Simulation summary

(110)-oriented Rh8Al surface [I4/mmm, No. 139], 5.7 Å film; HSE06; calculated electronic band gap 0.00 eV
(110)-oriented magnesium metasilicate post-perovskite surface, 10.3 Å film; PBEsol; calculated electronic band gap 3.34 eV; vs observed: bulk MgSiO3 (enstatite, Pbca): band gap = 8.8 eV (300 K, normal-incidence specular reflectance)
ordered TlOCl0.5Br0.5 [Pmm2, No. 25], two-dimensional structure, 3 layers; PBEsol+D3; calculated electronic band gap 0.49 eV
WAlO4 [C2/m, No. 12]; HSE12; calculated electronic band gap 2.76 eV
(110)-oriented TaPt surface [P4/mmm, No. 123], 17.8 Å film; r2SCAN; calculated electronic band gap 0.00 eV; vs observed: bulk TaPt (phase not stated): band gap = 0 eV (a metal, no gap)
SiGe5O12 [Cm, No. 8]; MS2; calculated electronic band gap 3.90 eV
(100)-oriented RuCo2Ni3Al6 surface [P2/m, No. 10], 18.1 Å film; BLYP; calculated electronic band gap 0.00 eV
(10-10)-oriented ZrTi5 surface [P-62m, No. 189], 17.7 Å film; r2SCAN; calculated electronic band gap 0.00 eV
(110)-oriented Sc2RuSn surface [P4/mmm, No. 123], 6.8 Å film; r2SCAN+SOC; calculated electronic band gap 0.00 eV
(100)-oriented ordered Cd0.8Hg0.2Se0.2Te0.8 surface [Imm2, No. 44], 9.1 Å film; HSE06; calculated electronic band gap 1.96 eV
Ti3Ru4Al [I4/mmm, No. 139]; HSE06; calculated electronic band gap 0.00 eV
CoPt4 [I4/m, No. 87]; HSE06; calculated electronic band gap 0.00 eV
La2Si2O7 [C2/m]; HISS; calculated electronic band gap 7.06 eV
(110)-oriented RuIr2NiAl4 surface [P4mm, No. 99], 8.4 Å film; HSE06; calculated electronic band gap 0.00 eV
(010)-oriented ordered Cs0.5K0.5C surface [Pnma, No. 62], 11.7 Å film; r2SCAN; calculated electronic band gap 3.06 eV
Nb2Pt3 [Immm, No. 71]; rev-vdW-DF2; calculated electronic band gap 0.00 eV
TaNO [I41md]; HSEsol+SOC; calculated electronic band gap 2.56 eV; vs observed: TaNO (P21/c): band gap = 2.4 eV
Sr2RhAuC [P4/mmm]; HSE06; calculated electronic band gap 0.00 eV
LaNi2Al5 [Immm], (010) surface, 17.5 Å film; SG4; calculated electronic band gap 0.00 eV
Rh2Co3Ni [C2/m]; HSE06; calculated electronic band gap 0.00 eV
ScZr3In3, slab cut parallel to the (0001) plane, about 12 Å thick (on the ordered crystal's own axes), with Al for the outermost In; PBEsol; calculated electronic band gap 0.00 eV
scheelite europium(III) vanadate; PBEsol+U+SOC; calculated electronic band gap 1.78 eV
(101)-oriented Nb5SiAs2 surface [I4/mcm, No. 140], 11.4 Å film; PBEsol; calculated electronic band gap 0.00 eV
Ni12AlAgCu2 [P-1]; HISS; calculated electronic band gap 0.00 eV